Simulation summary

trigonal ZnS (P3m1), [0001] axis strained uniaxially by -2.4% / GGA-PBEsol / mean transverse strain 0.664 %
Sc2O3 (R3m), +0.5% uniaxial strain along [1-100] / GGA-PBEsol / mean transverse strain -0.198 %
tetragonal TmZrSb (I4/mmm), [110] axis strained uniaxially by +3.6% / GGA-PBEsol / mean transverse strain -0.518 %
10H-SiC (P3m1), [1-100] axis strained uniaxially by -1% / r2SCAN meta-GGA / mean transverse strain 0.138 %
trigonal In₃GaP₄ (P3m1), [1-100] axis strained uniaxially by +1% / r2SCAN meta-GGA / mean transverse strain -0.251 %
tetragonal Re₂MoO₉ (P4/mmm), [110] axis strained uniaxially by -1% / GGA-PBE / mean transverse strain 0.343 %
Sc5Al2N7 (R-3m), +1% uniaxial strain along [0001] / GGA-PBE / mean transverse strain -0.156 %
monoclinic RuCuAl₄ (P2₁/m), [001] axis strained uniaxially by -3% / GGA-PBEsol (remark: doubtful) / mean transverse strain 1.171 %
AgFeC2O6 (R-3), -1% uniaxial strain along [0001] / GGA-PBE (remark: not the ground state) / mean transverse strain 0.206 %
hexagonal HfZrN₂ (P-6m2), [0001] axis strained uniaxially by -3% / r2SCAN meta-GGA / mean transverse strain 0.563 %
Pb2ZrNbO6 (P4/mmm), +1.5% uniaxial strain along [110] / GGA-PBEsol / mean transverse strain -0.537 %
Ba3ZrHf2O9 (P4/mmm), -1.5% uniaxial strain along [001] / DFT-LDA / mean transverse strain 0.298 %
tetragonal Ba₂MnNiO₆ (P4/mmm), [110] axis strained uniaxially by -0.5% / GGA-PBE / mean transverse strain 0.180 %
Mn6ZnGeC2 (P4/mmm), +1% uniaxial strain along [001] / DFT-LDA / mean transverse strain -0.174 %
tetragonal Cd₅SeTe₄ (I4/mmm), [110] axis strained uniaxially by +2% / GGA-PBEsol / mean transverse strain -0.486 %
tetragonal TaIrAl₂ (I-4m2), [110] axis strained uniaxially by +1.2% / GGA-PBEsol / mean transverse strain -0.323 %
rhombohedral HfZr₄N₅ (R-3m), [0001] axis strained uniaxially by +1.5% / GGA-PBE / mean transverse strain -0.440 %
Ta2NbMoCo8 (P3m1), +0.8% uniaxial strain along [0001] / GGA-PBE / mean transverse strain -0.220 %
tetragonal Ti₃NbN₄ (P4/mmm), [110] axis strained uniaxially by +1.2% / GGA-PBE / mean transverse strain -0.206 %
Au4In3Sn (Pmm2), -3.6% uniaxial strain along [001] / GGA-PBE / mean transverse strain 1.631 %
Bi2FeAlO6 (R3), -1% uniaxial strain along [0001] / GGA-PBEsol (remark: not the ground state) / mean transverse strain 0.156 %
trigonal HfNb₂Mo₃N₆ (P3m1), [1-100] axis strained uniaxially by +1.5% / r2SCAN meta-GGA / mean transverse strain -0.403 %
alpha-WB, [110] axis strained uniaxially by -1% / r2SCAN meta-GGA / mean transverse strain 0.230 %
tetragonal HfGeSi₄N₈ (I-4), [001] axis strained uniaxially by +1.5% / GGA-PBEsol / mean transverse strain -0.501 %